formula; space group; system; method; remark; result
baddeleyite (ZrO₂); -; Ta_Zr-V_O pair, charge 0, spin 1/2, on the O site with 4 Zr at a mean 2.21 Å, about C1 symmetry, nucleus: O with 4 Zr at 2.11 to 2.34 Å, 3.89 Å from the atom with the most spin; HSE06; -; "isotropic ¹⁷O hyperfine coupling a -2.56 MHz; axial ¹⁷O hyperfine coupling b (A∥ = a + 2b) -1.91 MHz; quadrupole coupling eQVzz/h of ¹⁷O -1.26 MHz; field-gradient asymmetry η 0.23; net spin on the atom (in its Voronoi cell) 0.019 electrons; net p spin on the atom (in its PAW sphere) 0.007 electrons"
amorphous InGaO_x (In/Ga = 2/1); -; O atom (bonded to 3 In and 1 Ga at 2.00 to 2.45 Å), quenched, defect-free, sample ID 3; r²SCAN; "such values missed their lab check; a learned potential made the glass"; "quadrupole coupling C_Q of ¹⁷O 1.03 MHz; field-gradient asymmetry η 0.58"
(C_Te–V_Te) pair, both in one Te plane, in free-standing trigonal-prismatic (2H) monolayer MoTe₂; -; -; rev-vdW-DF2; such values missed their lab check; "transition level above valence band (-1/-2) 1.39 eV; transition level below conduction band (-1/-2) -0.28 eV; transition level relative to the vacuum level (-1/-2) -3.69 eV"
TiO₂(001) (anatase, hydroxylated, terminal OH at 4.7 nm⁻²); -; "C atom (in C4H13N2Si; bonded to 3 H and N; 4.1 Å above the adsorbate-free surface's top heavy atom; one of 3 alike) of the adsorbed product of the step O-H* + SiH(NMe2)3 → O-SiH(NMe2)2* + HNMe2, at a coverage of 0.78/nm²"; HSE06 ΔSCF on r²SCAN+rVV10 geometries; "its lab check passed, but had no case like this; the real surface's full reconstruction is left out; the product may have lower forms"; core-level C 1s binding energy (from the vacuum level of the adsorbate-free surface, calibrated to one measured line) 291.46 eV
wurtzite ZnO alloyed with Cd at 25% of the cation sites; -; (0001) epitaxial film, biaxial strain of -3%, alloy modelled by one Zn₃₆Cd₁₂O₄₈ SQS, spatially uniform P reversal passing through hexagonal BN-like layers; HSE06 on r²SCAN+rVV10 geometries; not checked against measurements; switching barrier 355.8 meV per formula unit
the gas-phase dissociation TiEt4 → TiEt3 + C2H5; -; -; PBE0-D3(BJ)//ωB97X-D3(BJ); not checked against measurements; bond dissociation energy at 0 K 2.46 eV
α-quartz SiO₂(0001) slab at a geminal hydroxyl coverage of 9.7 OH/nm²; -; "etch step (*O)SiF3 + PF3(g) → *OPF2 + SiF4(g) (PF3 breaking the last Si-O back bond; once the site has reacted with 1 HF), A_cell = 1.44 nm²"; HSE06-D3(BJ)//r²SCAN+rVV10 with a ωB97M-V cluster correction; r2SCAN+rVV10 missed its lab check on barriers; "activation barrier (from the adsorbed state) 2.46 eV; transition-state energy (relative to the separated reactants) 2.28 eV; reverse barrier (from the adsorbed products) 2.13 eV; overall barrier (largest rise from any state to a later one, desorption included) 2.46 eV"
Mo; Im3̄m; ordered alloy formed by replacing 1 out of every 16 Mo atoms with W, uncharged Mo₁₅W ordered cell, symmetry Pm-3m, pulled along [100] under uniaxial stress; PBEsol; "not checked against measurements; earlier instabilities weren't tested"; "ideal tensile strength (first peak of the true stress) 30.1 GPa; engineering tensile strain at the peak stress 12.5 %"